Computed values

Q: What does r²SCAN+rVV10 give for KPb5GaO12 [C2/m]?
A: The magnetization M is 0.00 μ_B/atom.

Q: What does DFT (r2SCAN) give for Al4GeMn4 [No. 129]?
A: The B_0 is 95 GPa.

Q: What does hybrid DFT (HSE06) give for Be2GeP4Si [No. 82]?
A: The calculated minimum direct band gap is 1.91 eV.

Q: What does BEEF-vdW, on RPBE's structures give for the (112) surface of Ni2RhP [Cmcm]?
A: The E_ads(C) from BEEF-vdW is 1.83 eV, the adsorption energy ΔE_ads of CH3 calculated with the BEEF-vdW functional is 0.55 eV and the BEEF-vdW adsorption energy difference E_ads(C) − E_ads(CH3) is 1.28 eV.

Q: What does DFT (r2SCAN) give for NaSrSb [P-62m]?
A: The crystallographic density D_x is 4.03 g/cc, the energy above the convex hull of competing phases is -76 meV atom⁻¹ and the E_coh is 2.84 eV per atom.

Task: estimate the DFT (r2SCAN) result for the (10-10) surface of La3Ge2 [R-3].
Answer: electron work function 2.89 eV

Task: estimate the hybrid DFT (HSE06) result for La6O20P4Pb [No. 2].
Answer: calculated band gap E_g 5.78 eV

Task: estimate the DFT (r2SCAN) result for BNTi3 [No. 62].
Answer: crystallographic density D_x 4.80 g/cc, energy above the convex hull of competing phases 16 meV atom⁻¹, E_coh 6.21 eV per atom and density of states at the Fermi energy 0.52 per eV per atom

Task: estimate the DD-RSH-CAM result for AlHO7V2 [No. 65].
Answer: calculated band gap E_g 7.10 eV

Task: estimate the DFT (r2SCAN) result for the MgS4Tb2(100) surface [No. 227] (another cut) (remark: may be polar).
Answer: surface energy per unit area 0.86 J m⁻²

Q: What does DFT (r2SCAN) give for the (111) surface of ThCu4Zn [F-43m] (remark: on the Zn side of (111), C next to Th, H to Cu, Th and Zn)?
A: The final-state energy for CH4 dissociation onto adjacent sites (r2SCAN) is 0.49 eV.

Task: estimate the r²SCAN+rVV10 result for CrF4Sr [No. 140].
Answer: E_form -3.54 eV per atom

Task: estimate the DFT (r2SCAN) result for the CuMo4O16Rb3Zn2(312) surface [No. 122] (on: cation).
Answer: E_ads (H2O, metal/metalloid ion site) -1.14 eV, E_ads (NH3, metal/metalloid ion site) -1.31 eV and cation-site adsorption energy of H2O relative to that of NH3 0.17 eV

Q: What does DFT (r2SCAN) give for the CoNi9(001) surface [No. 4]?
A: The adsorption energy of the undissociated H2O molecule with the r²SCAN meta-GGA is -0.53 eV.

Task: estimate the r²SCAN+rVV10 result for Ag16Cd7I2Mn2S6Sn7Te24 [No. 8].
Answer: cell volume per atom 31.3 Å³/atom

Q: What does RPA, on RPBE's structures give for the (001) face of NbN (niobium mononitride) [No. 129] (sites: 1)?
A: The E_ads(H) from the RPA is -0.04 eV.